First-principles data

Task: estimate the LDA result for Hf₃ZrTi₂N₆ [Pm] (remark: doubtful: it includes the strain energy of another functional's geometry).
Answer: mixing enthalpy with respect to P2/m HfTiN₂ and P2/m HfZrN₂ 10.37 meV atom⁻¹